Simulation summary

Calculations on a chemically disordered alloy of Sr2V0.467Rh0.533O4 [I4/mmm] with r²SCAN+U yield a mixing energy of -37.7 meV/atom, an interaction parameter of -1.059 eV per shared site, a net spin moment of 0.03 μB/atom, a density of 5.64 g/cm³ and a volume above Vegard's law of -1.0 %.

Calculations on a random alloy of FeAl0.233Si0.767 [Pm-3m] with r²SCAN yield a mixing energy of -41.9 meV/atom, an interaction parameter of -0.468 eV per shared site, a net spin moment of 0.00 μB/atom, a density of 6.70 g/cm³ and a volume above Vegard's law of -3.0 %.

Calculations on a random alloy of Cu1.5Ag1.5AsS4 [Pmn21] with r²SCAN yield a mixing energy of 18.5 meV/atom, an interaction parameter of 0.197 eV per shared site, a density of 4.73 g/cm³ and a volume above Vegard's law of -0.3 %.

Calculations on a chemically disordered alloy of Sc0.25Dy0.75AlO3 [Pnma] with r²SCAN yield a mixing energy of 12.9 meV/atom, an interaction parameter of 0.344 eV per shared site, a density of 6.95 g/cm³ and a volume above Vegard's law of 0.3 %.

Calculations on a random alloy of Ta2.875Ru0.125N5 [Cmcm] with r²SCAN yield a mixing energy of 18.5 meV/atom, an interaction parameter of 1.233 eV per shared site, a net spin moment of 0.05 μB/atom, a density of 9.82 g/cm³ and a volume above Vegard's law of 0.1 %.

Calculations on a random alloy of V0.5Al1.5O3 [R-3c] with r²SCAN+U yield a mixing energy of 30.0 meV/atom, an interaction parameter of 0.400 eV per shared site, a net spin moment of 0.00 μB/atom, a density of 4.24 g/cm³ and a volume above Vegard's law of 0.5 %.

Calculations on a chemically disordered alloy of Ta0.5Nb1.5GaC [P63/mmc] with r²SCAN yield a mixing energy of -2.3 meV/atom, an interaction parameter of -0.024 eV per shared site, a density of 8.99 g/cm³ and a volume above Vegard's law of 0.0 %.

With r²SCAN+U, we obtain for a chemically disordered alloy of YCr0.25P0.75O4 [I41/amd] a mixing energy of 3.8 meV/atom, an interaction parameter of 0.121 eV per shared site, a net spin moment of 0.04 μB/atom, a density of 4.27 g/cm³ and a volume above Vegard's law of 0.1 %.